Compound	Functional	Result
Sb₂Te(0001)/strontium titanate (110) interface	r2SCAN+rVV10	shortest distance across 3.11 Å; interface dipole 0.16 eV
ruthenium aluminide (100)/zinc antimonate (100) interface	r2SCAN+rVV10	shortest distance across 1.86 Å; interface dipole -1.73 eV
titanium trialuminide (112)/AuSn(0001) interface	r2SCAN+rVV10	shortest distance across 2.42 Å
HfMo₂(100)/gadolinium tantalate (001) interface	r2SCAN+rVV10	shortest distance across 2.08 Å; interface dipole -0.43 eV
P4/mmm Sr2Nb5O9(001) on C2/m Ga2O3(100)	r2SCAN+rVV10	shortest distance across 2.12 Å; interface dipole -1.04 eV
dysprosium dihydride (111)/SrZn₂P₂(0001) interface	r2SCAN+rVV10	shortest distance across 1.85 Å; interface dipole -0.67 eV
HfW₂(100)/bismuth tetratitanate (100) interface	r2SCAN+rVV10	shortest distance across 1.88 Å; interface dipole 0.13 eV
Cmcm VB(111) on R3m KBrO3(11-20)	r2SCAN+rVV10	shortest distance across 1.40 Å; interface dipole 0.65 eV
hafnium digermanide (010)/Bi₂GeO₅(100) interface	r2SCAN+rVV10	shortest distance across 2.07 Å; interface dipole -1.35 eV
P6/mmm La10Si8O3(10-10) on R-3m LiCoO2(0001)	r2SCAN+rVV10	shortest distance across 2.48 Å; interface dipole 2.44 eV
dinickel silicide (101)/ilmenite-type calcium stannate (101̄4) interface	r2SCAN+rVV10	shortest distance across 1.63 Å; interface dipole 1.04 eV
Pm-3m TmAu(110) on Ia-3d Y3Al5O12(110)	r2SCAN+rVV10	shortest distance across 2.09 Å